First-principles data

We ran DFT (r2SCAN) on Mg2CoRuSb2 [#72] and found that its logarithmic volume derivative of the magnetic moment is 2.34 and its inverse volume compressibility is 88.8 GPa.